Formula, Symmetry, Case, Theory, Remark, Result
HfTiSi2, #11, -1.6% uniaxial strain along [001], PBEsol, -, computed band gap 0.0 eV
CaZnTe2, R-3m, -, PET-OMat-S (machine-learned potential), -, formation energy -0.8 eV per atom
Nb2W2As3P5, #8, -1% uniaxial strain along [010], r2SCAN, -, lattice constant a 8.882 Å; lattice constant b 3.246 Å; lattice constant c 13.50 Å; density 8.007 g/cm³; mean distance to the nearest neighbour 2.476 Å; shortest distance from W to its first shell of neighbours 2.488 Å
NbC, #186, on the lattice of NbN, PBE, -, density of states within about 0.2 eV of the Fermi level 0.610 states/eV per atom; mean Fermi velocity 4.251 10⁵ m/s
ScCd, #221, on the lattice of ScAg, PBE, -, density of states within about 0.2 eV of the Fermi level 1.045 states/eV per atom; mean Fermi velocity 3.287 10⁵ m/s; shear modulus (Hill average) 39.43 GPa; Young's modulus (Hill average) 104.5 GPa; elastic constant C11 119.0 GPa; elastic constant C12 89.70 GPa
La4S5O, #8, -2.4% biaxial strain in the (001) plane, PBE, -, lattice constant a 16.71 Å; lattice constant b 4.186 Å; lattice constant c 7.995 Å; density 4.810 g/cm³; mean distance to the nearest neighbour 2.680 Å; shortest distance from S to its first shell of neighbours 2.786 Å
Nb6CN2, #164, -2% biaxial strain in the (0001) plane, r2SCAN, -, "energy relative to the unstrained cell 14.48 meV/atom; mean in-plane stress, positive in tension -8.362 GPa"
Al7P4As3, #160, R3m order with 14% unlike pairs, LDA, doubtful: it includes the strain energy of another functional's geometry, energy relative to the R3m order with 43% unlike pairs 0.143 meV/atom